First-principles data

At the r2SCAN level, Ir$_2$VW in Cmmm shows a mean V Bader volume of 9.3 Å^3, a mean W Bader volume of 13.2 Å^3 and a mean Ir Bader volume of 17.4 Å^3.

At the r2SCAN+rVV10 level, La$_6$SSb$_5$ in C2/m shows a mean La Bader volume of 24.3 Å^3, a mean Sb Bader volume of 43.9 Å^3 and a mean S Bader volume of 33.3 Å^3.

According to r2SCAN+U, FeNa$_3$O$_3$ in Cc has a mean Na Bader volume of 9.1 Å^3, a mean Fe Bader volume of 10.1 Å^3 and a mean O Bader volume of 19.5 Å^3.

At the r2SCAN level, O$_{20}$ScZr$_9$ in P1 shows a mean Sc Bader volume of 8.4 Å^3, a mean Zr Bader volume of 9.9 Å^3 and a mean O Bader volume of 12.1 Å^3.

According to r2SCAN, Ga$_3$Ru$_2$Y$_3$ in Cmcm has a mean Y Bader volume of 16.7 Å^3, a mean Ru Bader volume of 24.1 Å^3 and a mean Ga Bader volume of 21.2 Å^3.

At the r2SCAN+rVV10 level, Ca$_3$ScTe$_6$Y$_2$ in C2/m shows a mean Ca Bader volume of 14.5 Å^3, a mean Y Bader volume of 17.1 Å^3, a mean Sc Bader volume of 13.3 Å^3 and a mean Te Bader volume of 43.7 Å^3.

At the r2SCAN level, Au$_6$SnZn$_8$ in R$\bar{3}$ shows a mean Au Bader volume of 22.8 Å^3, a mean Zn Bader volume of 14.0 Å^3 and a mean Sn Bader volume of 19.5 Å^3.

According to r2SCAN+rVV10, C$_7$H$_{19}$Cl$_2$N$_3$OPtS in Cc has a mean Cl Bader volume of 31.7 Å^3.

According to r2SCAN, Ag$_2$Hf$_3$Zr in P4mm has a mean Hf Bader volume of 18.8 Å^3, a mean Zr Bader volume of 18.1 Å^3 and a mean Ag Bader volume of 23.5 Å^3.

According to r2SCAN, Cu$_5$Zn$_2$ in C2/c has a mean Cu Bader volume of 12.0 Å^3 and a mean Zn Bader volume of 11.9 Å^3.

At the r2SCAN level, Cu$_4$GaLa$_2$Si$_3$ in P$\bar{4}$m2 shows a mean La Bader volume of 20.7 Å^3, a mean Cu Bader volume of 15.0 Å^3, a mean Ga Bader volume of 16.4 Å^3 and a mean Si Bader volume of 18.4 Å^3.

At the r2SCAN level, BNbPt in Cmcm shows a mean Nb Bader volume of 11.7 Å^3, a mean Pt Bader volume of 17.7 Å^3 and a mean B Bader volume of 8.6 Å^3.

According to r2SCAN, Ba$_2$GeMg$_2$Si in P$\bar{6}$m2 has a mean Ba Bader volume of 30.5 Å^3, a mean Mg Bader volume of 10.5 Å^3, a mean Ge Bader volume of 51.3 Å^3 and a mean Si Bader volume of 51.3 Å^3.

According to r2SCAN, Pt$_{15}$SbZn$_4$ in P4/mmm has a mean Pt Bader volume of 16.6 Å^3, a mean Zn Bader volume of 9.7 Å^3 and a mean Sb Bader volume of 14.7 Å^3.

At the r2SCAN level, Hf$_2$Ni$_4$Sb$_4$Ti in I$\bar{4}$2m shows a mean Hf Bader volume of 14.2 Å^3, a mean Ti Bader volume of 11.1 Å^3, a mean Ni Bader volume of 16.2 Å^3 and a mean Sb Bader volume of 27.0 Å^3.

At the r2SCAN level, AlCuPdSc in F$\bar{4}$3m shows a mean Sc Bader volume of 10.1 Å^3, a mean Pd Bader volume of 23.4 Å^3, a mean Cu Bader volume of 17.1 Å^3 and a mean Al Bader volume of 10.9 Å^3.

According to r2SCAN+U, F$_7$Sr$_2$V in P2$_1$/c has a mean Sr Bader volume of 15.7 Å^3, a mean V Bader volume of 8.0 Å^3 and a mean F Bader volume of 13.3 Å^3.

At the r2SCAN level, CaCs$_2$F$_4$ in I4/mmm shows a mean Cs Bader volume of 35.3 Å^3, a mean Ca Bader volume of 11.3 Å^3 and a mean F Bader volume of 16.8 Å^3.

At the r2SCAN+U level, BaMgWF7 in P21/c shows a mean Ba Bader volume of 23.9 Å^3, a mean Mg Bader volume of 4.5 Å^3, a mean W Bader volume of 13.6 Å^3 and a mean F Bader volume of 13.8 Å^3.

According to r2SCAN, La2N2S in C2/c has a mean La Bader volume of 20.3 Å^3, a mean N Bader volume of 13.1 Å^3 and a mean S Bader volume of 29.1 Å^3.

According to r2SCAN+U, Ba$_2$F$_8$V in C2/m has a mean Ba Bader volume of 24.2 Å^3, a mean V Bader volume of 6.3 Å^3 and a mean F Bader volume of 14.4 Å^3.

According to r2SCAN+U+rVV10, Cl$_9$HgMn$_2$Rb$_3$ in P$\bar{3}$m1 has a mean Rb Bader volume of 28.6 Å^3, a mean Hg Bader volume of 18.7 Å^3, a mean Mn Bader volume of 10.9 Å^3 and a mean Cl Bader volume of 30.3 Å^3.

At the r2SCAN+rVV10 level, AgCl$_6$K$_2$La in P2$_1$/c shows a mean K Bader volume of 21.2 Å^3, a mean Ag Bader volume of 19.5 Å^3, a mean La Bader volume of 20.6 Å^3 and a mean Cl Bader volume of 33.7 Å^3.

At the r2SCAN level, AuInLa$_4$ in P2$_1$/m shows a mean La Bader volume of 28.3 Å^3, a mean Au Bader volume of 37.1 Å^3 and a mean In Bader volume of 39.7 Å^3.

At the r2SCAN level, Ba2Co2Ge2N in P-1 shows a mean Ba Bader volume of 27.2 Å^3, a mean Co Bader volume of 15.3 Å^3, a mean Ge Bader volume of 25.7 Å^3 and a mean N Bader volume of 13.7 Å^3.

According to r2SCAN, AgAl(SeO4)2 in P-3 has a mean Ag Bader volume of 19.6 Å^3, a mean Al Bader volume of 3.2 Å^3, a mean Se Bader volume of 7.9 Å^3 and a mean O Bader volume of 14.0 Å^3.

According to r2SCAN+rVV10, KH$_3$Se$_2$O$_6$ (potassium trihydrogen selenite) in Pbcn has a mean K Bader volume of 18.9 Å^3, a mean H Bader volume of 1.3 Å^3, a mean Se Bader volume of 15.3 Å^3 and a mean O Bader volume of 16.2 Å^3.

According to r2SCAN, Ga$_3$NO$_3$ in Pm has a mean Ga Bader volume of 9.1 Å^3, a mean O Bader volume of 14.6 Å^3 and a mean N Bader volume of 17.9 Å^3.

According to r2SCAN, Ag$_2$Y$_3$Zn$_9$ in Immm has a mean Y Bader volume of 16.2 Å^3, a mean Ag Bader volume of 20.9 Å^3 and a mean Zn Bader volume of 17.8 Å^3.

According to r2SCAN+U, B$_6$Fe$_4$O$_{12}$S in Cm has a mean Fe Bader volume of 11.2 Å^3, a mean B Bader volume of 1.2 Å^3, a mean O Bader volume of 12.4 Å^3 and a mean S Bader volume of 28.1 Å^3.

At the r2SCAN level, Ag$_{12}$Al$_5$Ba$_2$ in R$\bar{3}$m shows a mean Ba Bader volume of 25.9 Å^3, a mean Ag Bader volume of 21.6 Å^3 and a mean Al Bader volume of 13.4 Å^3.

At the r2SCAN level, ScMg3In4 in I4/mmm shows a mean Sc Bader volume of 13.8 Å^3, a mean Mg Bader volume of 7.8 Å^3 and a mean In Bader volume of 35.2 Å^3.